## CsAgBr2 (space group R-3m), on the lattice of RbAgBr2
HSE06 results
calculated direct gap E_g,dir: 3.833 eV

## Zr2HfO6 (space group #8)
PBEsol results
static dielectric constant: 22.6